DFT results

Hf₂CoGa₈ (space group P4/mmm, No. 123) | r2SCAN, from the Fermi surface | mean plasma energy ħω_p 5.22 eV
Hg3SnF6 (space group Pbca), no spin | r²SCAN | mean atomic volume 20.3 Å³ per atom